Computed values

titanium(III) oxide (Ti₂O₃) (C2/c, monoclinic) (bands: r2scan, kelvin: 600) was studied in r2SCAN+DMFT on the frontier bands at 600 K, where its instantaneous local moment along one axis by DMFT on the frontier bands equals 1 μB.
Within r2SCAN+DMFT on the frontier bands at 600 K, MoLaO₃ (Pnma, orthorhombic) (bands: r2scan, kelvin: 600) is found to have an instantaneous local moment along one axis by DMFT on the frontier bands of 2.93 μB.
Cr₂Y₂O₇ (I4₁/a, tetragonal) (bands: r2scan, kelvin: 600) was studied in r2SCAN+DMFT on the frontier bands at 600 K, where its instantaneous local moment along one axis by DMFT on the frontier bands equals 1.99 μB.
Within r2SCAN+DMFT on the frontier bands at 600 K with U = 4.2 eV and J = 0.47 eV, Sr7Ta4V2O21 (R32) (u: 4.2, j: 0.47, bands: r2scan, kelvin: 600) is found to have an instantaneous local moment along one axis by DMFT on the frontier bands of 1 μB.